DFT results

At the optB88-vdW//rev-vdW-DF2 level, SiCl3N(CH3)2* on Ni/Si-terminated NiSi(111) (remark: the same calculation in rev-vdW-DF2 missed its lab check) shows an adsorption energy (negative if bound) of -0.81 eV and a formation energy (against CH4(g), NH3(g), SiH4(g), HCl(g) and H2(g)) of -2.02 eV.
According to ωB97M-V//r2SCAN+rVV10, AlH3(NMe3) adsorbed on α-cristobalite SiO2(101) with 4.9 single silanols per nm² (adsorbed as the whole molecule, 0.61 per square nanometre) (remark: the same calculation in r2SCAN+rVV10 missed its lab check) has an adsorption energy (negative if bound) of -0.84 eV.
According to ωB97M-V//r2SCAN+rVV10, BF3/fluorinated w-ZnO(10-10) (11.9 F nm⁻²) (adsorbed as the whole molecule, 0.75 per square nanometre) (remark: not checked against measurements; the surface is metastable, as it has a lower form) has an adsorption energy (negative if bound) of -1.21 eV.
According to ωB97M-V//r2SCAN+rVV10, RuCp2 adsorbed on fluorinated bixbyite In2O3(111), with 3.4 bridging F per nm² (adsorbed as the whole molecule, 0.56 per square nanometre) (remark: not checked against measurements) has an adsorption energy (negative if bound) of -1.25 eV.
According to rev-vdW-DF2//r2SCAN+rVV10, Nb(NMe2)5 adsorbed on hydroxylated α-Al2O3(0001), with 15.3 bridging OH per nm² (adsorbed as the whole molecule, 0.73 per square nanometre) (remark: not checked against measurements) has an adsorption energy (negative if bound) of -0.75 eV.
According to rev-vdW-DF2, AlH2F adsorbed on Al-terminated RuAl(100) (remark: this method missed its lab check) has an adsorption energy (negative if bound) of -2.37 eV and a formation energy (against Al(s), HF(g) and H2(g)) of -2.81 eV.
At the RPBE//rev-vdW-DF2 level, Al(N(CH3)2)2(CH3) adsorbed on Al-terminated γ-TiAl(110) (remark: the same calculation in rev-vdW-DF2 missed its lab check) shows an adsorption energy (negative if bound) of -1.22 eV and a formation energy (against Al(s), CH4(g), NH3(g) and H2(g)) of 3.70 eV.
At the ωB97M-V//r2SCAN+rVV10 level, O2 adsorbed on monolayer WS2 (freestanding) (adsorbed as the whole molecule, 0.72 per square nanometre) (remark: not checked against measurements) shows an adsorption energy (negative if bound) of -0.11 eV.
At the rev-vdW-DF2 level, CH3CN on Ni(111) (remark: this method missed its lab check) shows an adsorption energy (negative if bound) of -1.59 eV and a formation energy (against CH4(g), NH3(g) and H2(g)) of 1.82 eV.
According to ωB97M-V//r2SCAN+rVV10, NH3 adsorption on the bare tetragonal-phase SrTiO3(001) slab, TiO2 termination (adsorbed as the whole molecule, 0.83 per square nanometre) (remark: the real surface's reconstruction is left out) has an adsorption energy (negative if bound) of -1.27 eV.
According to r2SCAN+rVV10, the SiH3(NiPr2) adsorption complex on clean Cu(111) (adsorbed as the whole molecule, 1.14 per square nanometre) (remark: this method missed its lab check; at best metastable, as a reacted form is lower in r2SCAN+rVV10) has an adsorption energy (negative if bound) of -1.21 eV.
According to RPBE-D3//r2SCAN+rVV10, adsorption structure of HCOOH on bare, non-hydroxylated m-HfO2(-111) (adsorbed as the whole molecule, 0.76 per square nanometre) (remark: at best metastable, as a reacted form is lower in r2SCAN+rVV10) has an adsorption energy (negative if bound) of -0.91 eV.